Computed values

| Formula | Space group | System | Method | Remark | Result |
|---|---|---|---|---|---|
| 2H-molybdenum(IV) selenide | - | Ta interstitial | r²SCAN+rVV10 with HSE06 band edges | a lower state may be missing | zero phonon line (hole capture at charge -1) 0.78 eV |
| wurtzite AlN | P63mc | Ag on Al's site | r²SCAN with HSE06 band edges | - | zero phonon line (electron capture at charge -1) 2.85 eV; relaxation energy (electron capture at charge -1) 0.61 eV; mean phonon energy (electron capture at charge -1) 77 meV; lower bound on the Huang Rhys factor (electron capture at charge -1) 7.9; classical barrier to nonradiative capture (electron capture at charge -1) 2.07 eV; emission width at 300 K (electron capture at charge -1) 0.54 eV |
| cubic Y2O3 | Ia-3 | B on Y's site, on the 8a site with 6 O neighbours at a mean 2.28 Å | r²SCAN with HSE06 band edges + a polaron self-interaction correction | - | zero phonon line (electron capture at charge +1) 4.28 eV; relaxation energy (electron capture at charge +1) 1.12 eV; mean phonon energy (electron capture at charge +1) 49 meV; lower bound on the Huang Rhys factor (electron capture at charge +1) 22.7; classical barrier to nonradiative capture (electron capture at charge +1) 2.23 eV; emission width at 300 K (electron capture at charge +1) 0.64 eV |
| AlSb | F-43m | Ge on Al's site | DD-RSH-CAM | this method missed its lab check on levels | zero phonon line (hole capture at charge 0) 1.23 eV; relaxation energy (hole capture at charge 0) 0.15 eV; mean phonon energy (hole capture at charge 0) 29 meV; lower bound on the Huang Rhys factor (hole capture at charge 0) 5.2; classical barrier to nonradiative capture (hole capture at charge 0) 1.92 eV; emission peak if radiative (hole capture at charge 0) 1.08 eV |
| ceria (CeO2) | Fm-3m | interstitial Ru | r²SCAN with HSE06 band edges | a lower state may be missing; an unsure finite-size correction; a charge may not be stable | zero phonon line (hole capture at charge +3) 2.01 eV; relaxation energy (hole capture at charge +3) 1.12 eV; mean phonon energy (hole capture at charge +3) 39 meV; lower bound on the Huang Rhys factor (hole capture at charge +3) 29.1; classical barrier to nonradiative capture (hole capture at charge +3) 0.17 eV; emission width at 300 K (hole capture at charge +3) 0.62 eV |
| wurtzite GaN | P63mc | Rh on Ga's site | r²SCAN with HSE06 band edges | - | zero phonon line (hole capture at charge 0) 1.65 eV; relaxation energy (hole capture at charge 0) 0.49 eV; mean phonon energy (hole capture at charge 0) 66 meV; lower bound on the Huang Rhys factor (hole capture at charge 0) 7.4; classical barrier to nonradiative capture (hole capture at charge 0) 0.69 eV; emission width at 300 K (hole capture at charge 0) 0.46 eV |
| zinc blende indium monophosphide | #216 | Al interstitial | r²SCAN+rVV10 with HSE06 band edges | a lower state may be missing; an unsure finite-size correction | zero phonon line (hole capture at charge +2) 0.73 eV; relaxation energy (hole capture at charge +2) 0.18 eV; mean phonon energy (hole capture at charge +2) 27 meV; lower bound on the Huang Rhys factor (hole capture at charge +2) 6.7; classical barrier to nonradiative capture (hole capture at charge +2) 0.42 eV; emission width at 300 K (hole capture at charge +2) 0.24 eV |
| baddeleyite (zirconium(IV) oxide) | - | substitutional Ru on the Zr site | r²SCAN with HSE06 band edges | - | zero phonon line (hole capture at charge -1) 2.89 eV; relaxation energy (hole capture at charge -1) 0.73 eV; mean phonon energy (hole capture at charge -1) 70 meV; lower bound on the Huang Rhys factor (hole capture at charge -1) 10.3; classical barrier to nonradiative capture (hole capture at charge -1) 1.60 eV; emission width at 300 K (hole capture at charge -1) 0.57 eV |
| 3C-SiC | F-43m | W on C's site | r²SCAN with HSE06 band edges + a polaron self-interaction correction | - | zero phonon line (hole capture at charge +1) 1.23 eV; relaxation energy (hole capture at charge +1) 0.34 eV; mean phonon energy (hole capture at charge +1) 65 meV; lower bound on the Huang Rhys factor (hole capture at charge +1) 5.3; classical barrier to nonradiative capture (hole capture at charge +1) 0.58 eV; emission width at 300 K (hole capture at charge +1) 0.38 eV |
| sinoite (disilicon dinitride oxide) | - | substitutional Au on the Si site | r²SCAN with HSE06 band edges | - | zero phonon line (hole capture at charge -2) 3.37 eV; relaxation energy (hole capture at charge -2) 0.68 eV; mean phonon energy (hole capture at charge -2) 83 meV; lower bound on the Huang Rhys factor (hole capture at charge -2) 8.2; classical barrier to nonradiative capture (hole capture at charge -2) 2.67 eV; emission width at 300 K (hole capture at charge -2) 0.58 eV |
| zinc-blende AlAs | F-43m | Ir on Al's site | DD-RSH-CAM | - | zero phonon line (electron capture at charge +1) 1.49 eV; relaxation energy (electron capture at charge +1) 0.29 eV; mean phonon energy (electron capture at charge +1) 27 meV; lower bound on the Huang Rhys factor (electron capture at charge +1) 10.6; classical barrier to nonradiative capture (electron capture at charge +1) 1.27 eV; emission peak if radiative (electron capture at charge +1) 1.21 eV |
| α-gallium sesquioxide | #167 | substitutional Fe on the Ga site | HSE06 | a charge may not be stable; this method missed its lab check on levels | zero phonon line (electron capture at charge +1) 3.68 eV; relaxation energy (electron capture at charge +1) 1.19 eV; mean phonon energy (electron capture at charge +1) 78 meV; lower bound on the Huang Rhys factor (electron capture at charge +1) 15.3; classical barrier to nonradiative capture (electron capture at charge +1) 1.32 eV; emission peak if radiative (electron capture at charge +1) 2.50 eV |
| GeSi₃ | #115 | Au interstitial, an ordered alloy | DD-RSH-CAM | a lower state may be missing; a charge may not be stable; this method missed its lab check on levels | zero phonon line (hole capture at charge 0) 0.68 eV; relaxation energy (hole capture at charge 0) 0.10 eV; mean phonon energy (hole capture at charge 0) 19 meV; classical barrier to nonradiative capture (hole capture at charge 0) 0.82 eV; emission peak if radiative (hole capture at charge 0) 0.58 eV; emission width at 300 K (hole capture at charge 0) 0.17 eV |
| Al₇BN₈ | #8 | substitutional Ti on the B site, an ordered alloy | HSE06 | this method missed its lab check on levels | zero phonon line (hole capture at charge 0) 3.08 eV; relaxation energy (hole capture at charge 0) 0.90 eV; mean phonon energy (hole capture at charge 0) 83 meV; lower bound on the Huang Rhys factor (hole capture at charge 0) 10.8; classical barrier to nonradiative capture (hole capture at charge 0) 1.32 eV; emission peak if radiative (hole capture at charge 0) 2.18 eV |
| wurtzite beryllium monoxide | - | substitutional Ni on the Be site | HSE06 | this method missed its lab check on levels | zero phonon line (hole capture at charge -1) 5.63 eV; relaxation energy (hole capture at charge -1) 1.03 eV; mean phonon energy (hole capture at charge -1) 111 meV; lower bound on the Huang Rhys factor (hole capture at charge -1) 9.3; classical barrier to nonradiative capture (hole capture at charge -1) 5.12 eV; emission peak if radiative (hole capture at charge -1) 4.60 eV |
| tetragonal PbTiO3 | P4mm | Mg on Ti's site | r²SCAN with HSE06 band edges + a polaron self-interaction correction | - | zero phonon line (electron capture at charge -1) 2.77 eV; relaxation energy (electron capture at charge -1) 0.82 eV; mean phonon energy (electron capture at charge -1) 44 meV; lower bound on the Huang Rhys factor (electron capture at charge -1) 18.6; classical barrier to nonradiative capture (electron capture at charge -1) 1.17 eV; emission width at 300 K (electron capture at charge -1) 0.54 eV |